DFT results

Task: estimate the DFT-r2SCAN result for Cs2NiBr5 in I4mm.
Answer: lowest optical-branch frequency at the BZ center (negative for an imaginary mode) 32.79 1/cm

Q: What does optB88-vdW give for ordered Cs0.5K0.25Rb0.25AuSe in Imm2?
A: The me* is 0.40 m_0.